Simulation summary

We ran scalar-relativistic Hartree-Fock on an isolated neutral Zn–Ta atom pair (lowest electronic state found, relative to the separate atoms) (remark: not checked against measurements; lacks spin-orbit coupling, which matters here) and found that its interaction energy (1 Å apart) is 159.4 eV, its interaction energy (1.1 Å apart) is 101.2 eV, its interaction energy (1.2 Å apart) is 65.52 eV, its interaction energy (1.3 Å apart) is 43.34 eV, its interaction energy (1.4 Å apart) is 29.31 eV and its interaction energy (1.5 Å apart) is 20.24 eV.
We ran r2SCAN-D4//ωB97X-D3(BJ) on the gas-phase dissociative ionization e⁻ + SiH3(dmae) → SiH2(dmae)⁺ + H + 2 e⁻ (dmae: 2-dimethylaminoethoxo) (remark: not checked against measurements) and found that its thermochemical threshold energy at 0 K is 8.21 eV.
When a Zn atom (neighbours O at 1.91, 1.91 and 2.06 Å; nearest metal Ga at 3.05 Å; 2.19 Å from the defect) at an O vacancy (charge +2; the missing O was bonded to 1 In and 3 Zn; nearest metals Zn at 2.2 Å, In at 2.2 Å, Zn at 2.4 Å, Zn at 2.5 Å and Zn at 3.3 Å) in amorphous InGaZnO4 is calculated with DFT-r2SCAN (remark: such values missed their lab check; a learned potential made the glass), the quadrupole coupling C_Q of ⁶⁷Zn is 38.9 MHz and the field-gradient asymmetry η is 0.78.
When the gas-phase reaction MoCp(CO)2(NO) → MoCp(CO)2 + NO is calculated with a collision-limit estimate on ωB97M(2)//PBE0-D3(BJ) (remark: not checked against measurements; a ground state's spin is unsure), the log10 of an upper bound on the high-pressure rate constant in s⁻¹ (200 °C) is -20.6, the log10 of an upper bound on the high-pressure rate constant in s⁻¹ (300 °C) is -13.7 and the log10 of an upper bound on the high-pressure rate constant in s⁻¹ (400 °C) is -8.8.
When pyridine adsorbed on β-Si₃N₄(0001) with 6.0 OH/nm² and 6.0 NH/nm² (1.50 nm² cell) is calculated with transition-state theory on r2SCAN+rVV10 (remark: not checked against measurements; the slab has a lower form), the Arrhenius activation energy of molecular desorption (250 °C) is 0.70 eV, the log10 of the prefactor of molecular desorption in s⁻¹ (250 °C) is 16.4, the log10 of the rate constant of molecular desorption in s⁻¹ (150 °C) is 8.0, the log10 of the rate constant of molecular desorption in s⁻¹ (250 °C) is 9.6, the log10 of the rate constant of molecular desorption in s⁻¹ (350 °C) is 10.7 and the log10 of the rate constant of molecular desorption in s⁻¹ (450 °C) is 11.4.
When a Cl atom (in Cl4Ta; bonded to Ta, and to Hf of the surface; Cl-Ta 2.44 Å, Cl-surface Hf 2.81 Å) of the adsorbed product of the step O-H* + TaCl5 → O-TaCl4* + HCl on OH-terminated m-HfO₂(1̄11) (terminal OH: 2.3 nm⁻², bridging OH: 2.3 nm⁻²) (coverage 0.76 per nm²) is calculated with r2SCAN ΔSCF on r2SCAN+rVV10 geometries (remark: its lab check passed, but had no case like this; the product may have lower forms), the core-level Cl 2p3/2 binding energy (from the vacuum level of the adsorbate-free surface, calibrated to one measured line) is 203.72 eV.
When Rh3Ga5 (space group P-1) (r2SCAN structure, axes a < b < c) is calculated with r2SCAN with spin–orbit coupling, the product ρλ of resistivity and mean free path (constant mean free path, from the conductivity's mean over directions) is 47.7 ×10⁻¹⁶ Ω m².
We ran PBEsol + Landauer transport on the fcc Cu(001) / Ni-terminated CsCl-type NiAl(001) junction (listed from the bottom up, matched at 5:4 surface cells, strained by up to 0.7%, each crystal's close-packed rows turned from the last one's by 27°) (remark: the same calculation in r2SCAN missed its lab check on sharp joins of pure metals; an idealized interface) and found that its specific resistance is 0.684 fΩ m², its mean electron reflection probability (incident from the lower Cu) is 44.7 %, its mean electron reflection probability (incident from the upper NiAl) is 38.8 % and its Landauer conductance per area is 0.6106 ×10¹⁵ S/m².
When Ti(N(CH3)2)2Cl2 adsorbed on Si-terminated C54-TiSi2(111) is calculated with r2SCAN+rVV10//rev-vdW-DF2 (remark: the same calculation in rev-vdW-DF2 missed its lab check), the adsorption energy (negative if bound) is -1.84 eV and the formation energy (against Ti(s), CH4(g), NH3(g), HCl(g) and H2(g)) is -1.53 eV.
We ran r2SCAN + a Boltzmann size-effect model on tantalum monoboride (space group Cmcm) ((101) top surface, current in that plane and perpendicular to [10-1], single crystal with fully diffuse surfaces) (remark: not checked against measurements; its bulk resistivity comes from a calculation that missed its lab check) and found that its thin-film resistivity at 295 K (5 nm thick) is 18.2 μΩ cm, its thin-film resistivity at 295 K (10 nm thick) is 13.5 μΩ cm and its thin-film resistivity at 295 K (20 nm thick) is 10.8 μΩ cm.
When a surface O atom (bonded to Ir, and to C of the adsorbate; 0.7 Å above the adsorbate-free surface's top heavy atom) beside reacted Mo(CO)6 (split into C5MoO5 (on Ir and O) and CO (on Ir)) on (2×2)-O_fcc/Ir(111) at θ_O = 0.25 (coverage 0.98 per nm²) is calculated with PBEsol ΔSCF on r2SCAN+rVV10 geometries (remark: its lab check passed, but had no case like this; other products may be lower), the core-level O 1s binding energy (from the Fermi level, calibrated to one measured line) is 530.95 eV.
When Te on the O site in monoclinic zirconium(IV) oxide (on the O site with 4 Zr neighbours at a mean 2.21 Å, net spin 0 μB at charge +6 and 1 μB at charge +5) is calculated with DFT-r2SCAN (remark: it has rearranged away from the named sites; one charge is never the lowest (negative U); an unsure charge correction; one vibration describes it poorly; such barriers missed their lab check, and real ones can be far lower), the classical capture barrier from the configuration-coordinate curves (electron capture at charge +6) is 0.95 eV and the Marcus capture barrier (electron capture at charge +6) is 0.34 eV.